r2SCAN molecular dynamics predicts that the recoil ejection of F from the surface of initially bare Si(100), with buckled dimers (p(2×2)), then modified (added F: 6.8 per nm²) (kick along the outward normal to the F atom, which has 1 F-Si bond to the surface and is outermost, 1.18 nm² cell at 0 K, one trajectory after a recoil of 6.918 eV) has a greatest force pulling the F back of 4.16 eV/Å, a rise of the F at the greatest force of 0.53 Å, an angle of its flight from the normal (as the F comes clear) of 19 degrees, a kinetic energy of its lateral motion (as the F comes clear) of 0.08 eV, a kinetic energy of the slab (as the F comes clear) of 0.31 eV and a largest displacement in the slab (as the F comes clear) of 0.55 Å. r2SCAN molecular dynamics gives the recoil ejection of F from the surface of Si0.5Ge0.5(100)-(2×1), with one H on each dimer atom, then modified (H replaced by F: 1.6 per nm²) (kick along the outward normal to the F atom, which has 1 F-Si bond to the surface and is outermost, 1.22 nm² cell at 0 K, one trajectory after a recoil of 6.783 eV) a greatest force pulling the F back of 3.88 eV/Å, a rise of the F at the greatest force of 0.45 Å, an angle of its flight from the normal (as the F comes clear) of 15 degrees, a kinetic energy of its lateral motion (as the F comes clear) of 0.06 eV, a kinetic energy of the slab (as the F comes clear) of 0.36 eV and a largest displacement in the slab (as the F comes clear) of 0.45 Å. r2SCAN molecular dynamics predicts that the recoil ejection of F from the surface of α-quartz SiO2(0001) with 9.7 geminal silanols per nm², then modified (added HF: 0.7 per nm²) (kick along the outward normal to the F atom, which has 1 F-Si bond to the surface and lies 2.44 Å below the highest atom, 1.44 nm² cell at 0 K, one trajectory after a recoil of 10.22 eV) has a greatest force pulling the F back of 4.42 eV/Å, a rise of the F at the greatest force of 0.89 Å, an angle of its flight from the normal (as the F comes clear) of 29 degrees, a kinetic energy of its lateral motion (as the F comes clear) of 0.39 eV, a kinetic energy of the slab (as the F comes clear) of 0.88 eV and a largest displacement in the slab (as the F comes clear) of 1.42 Å. r2SCAN molecular dynamics predicts that the recoil ejection of F from the surface of F/W(110) at a coverage of 3.5 atoms/nm² (kick along the outward normal to the F atom, which has 2 F-W bonds to the surface and is outermost, 0.85 nm² cell at 0 K, one trajectory after a recoil of 5.498 eV) has a greatest force pulling the F back of 2.93 eV/Å, a rise of the F at the greatest force of 0.62 Å, an angle of its flight from the normal (as the F comes clear) of 5 degrees, a kinetic energy of its lateral motion (as the F comes clear) of 0.01 eV, a kinetic energy of the slab (as the F comes clear) of 0.13 eV and a largest displacement in the slab (as the F comes clear) of 0.09 Å. r2SCAN molecular dynamics predicts that the recoil ejection of F from the surface of TiN (100) (bare starting surface, added fluorine coverage 11.2 nm⁻²) (kick along the outward normal to the F atom, which has 1 F-Ti bond to the surface and is outermost, 0.71 nm² cell at 0 K, one trajectory after a recoil of 6.43 eV) has a greatest force pulling the F back of 4.24 eV/Å, a rise of the F at the greatest force of 0.45 Å, an angle of its flight from the normal (as the F comes clear) of 0 degrees, a kinetic energy of its lateral motion (as the F comes clear) of 0.00 eV, a kinetic energy of the slab (as the F comes clear) of 0.13 eV and a largest displacement in the slab (as the F comes clear) of 0.23 Å.